triclinic cadmium zinc telluride (CdZn5Te6) (P1), point defect V_Te⁰ (site 1 of 6), 24-atom cell, from the pure elements by LDA (remark: doubtful: it includes the strain energy of another functional's geometry) → formation energy 3.4 eV
cubic LaAg intermetallic (Pm-3m) by PBEsol → average DOS within approximately ±0.4 eV of the Fermi level 1.090 states/eV per atom